formula; symmetry; theory; computed min. direct gap [eV]
beryllium mercury zinc sulfide (BeHgZn2S4); R3m; LDA; 0.982